{"formula": "CaRh2SnO6", "sg": "C2/m", "case": "temperature: 300", "xc": "Boltzmann equation in PET-MAD, on a structure that the potential relaxed and DFT didn't", "relative coherence contribution to the lattice thermal conductivity at 300 K (BTE, machine-learned potential) [%]": 2, "τ_4ph⁻¹/τ_tot⁻¹ for heat-carrying phonons at T = 300 K (machine-learned potential, Boltzmann equation) [%]": 5, "phonon MFP at 50% of cumulative κ_L at 300 K from the Boltzmann transport equation with an MLIP [nm]": 52.5}
{"formula": "chalcopyrite CuGaTe2", "sg": "I-42d", "case": "temperature: 300", "xc": "Boltzmann equation in PET-MAD, on a structure that the potential relaxed and DFT didn't", "relative coherence contribution to the lattice thermal conductivity at 300 K (BTE, machine-learned potential) [%]": 1, "τ_4ph⁻¹/τ_tot⁻¹ for heat-carrying phonons at T = 300 K (machine-learned potential, Boltzmann equation) [%]": 15, "phonon MFP at 50% of cumulative κ_L at 300 K from the Boltzmann transport equation with an MLIP [nm]": 187.0}
{"formula": "layered LiNbO2", "case": "temperature: 300, grain: 20", "xc": "Boltzmann equation in PET-MAD, on a structure that the potential relaxed and DFT didn't", "relative coherence contribution to the lattice thermal conductivity at 300 K (BTE, machine-learned potential) [%]": 1, "τ_4ph⁻¹/τ_tot⁻¹ for heat-carrying phonons at T = 300 K (machine-learned potential, Boltzmann equation) [%]": 12, "phonon MFP at 50% of cumulative κ_L at 300 K from the Boltzmann transport equation with an MLIP [nm]": 15.0, "direction-averaged κ_L for 20 nm grains at 300 K from the phonon BTE with an MLIP [W/m·K]": 6.82}
{"formula": "KGaGe2O6", "sg": "Fdd2", "case": "temperature: 300", "xc": "Boltzmann equation in PET-MAD, on a structure that the potential relaxed and DFT didn't", "relative coherence contribution to the lattice thermal conductivity at 300 K (BTE, machine-learned potential) [%]": 28, "τ_4ph⁻¹/τ_tot⁻¹ for heat-carrying phonons at T = 300 K (machine-learned potential, Boltzmann equation) [%]": 31, "phonon MFP at 50% of cumulative κ_L at 300 K from the Boltzmann transport equation with an MLIP [nm]": 6.0}